First-principles data

Formula & Symmetry & System & Theory & Remark & Result \\
\hline
Cu$_{4}$Hg$_{2}$SnGeTe$_{8}$ & Amm2 & - & DFT (PBEsol) & - & energy of formation -0.10 eV/atom \\
Ni$_{4}$FeGa$_{5}$ & P4/mmm & - & DFT (PBEsol) & - & density of states within about 0.2 eV of the Fermi level 0.487 states/eV per atom \\
KTlI$_{2}$ & R-3m & - & r2SCAN meta-GGA & - & energy of formation -1.35 eV/atom \\
Cd2SnSe3S & Cm & Cm order with 50% unlike pairs & r2SCAN meta-GGA & - & energy of formation -0.55 eV/atom \\
In$_{2}$VF$_{6}$ & C2/m & - & PET-OMat-S (machine-learned potential) & - & lowest optical phonon at the zone centre (negative if imaginary) -101.8 cm⁻¹ \\
MnAg$_{3}$ & I4/mmm & - & MACE-MPA-0 (machine-learned potential) & not the ground state & volume 17.4 Å³/atom \\
AlBiTe & Cmc2$_{1}$ & lattice fixed to that of AlBiSe & OFR2 & - & calculated band gap 0.00 eV \\
AgH$_{4}$WNSe$_{4}$ & I-4 & lattice fixed to that of AgH$_{4}$WNS$_{4}$ & TASK & - & calculated smallest direct gap 1.941 eV \\